Simulation summary

Q: What does ωB97M-V/SMD//B3LYP-D4 with no outer waters give for the [Si(C2O4)(OH)4]²⁻ anion in water (octahedral, singlet, ligand bound by 2 carboxyl O; ligand, in any protonation state: oxalate)?
A: The lowest Si–O(carboxyl) Wiberg bond index is 0.36, the max WBI(Si–O_carboxyl) is 0.37 and the WBI(Si–OH) is 0.59.